AgAuBr2Cl2 in P-1, -4.5% biaxial strain in the (001) plane | PET-MAD-S 1.6+D3(BJ) (machine-learned potential) | strain energy 7.837 meV per atom | average of the two in-plane principal stresses (tension taken as positive) -1.147 GPa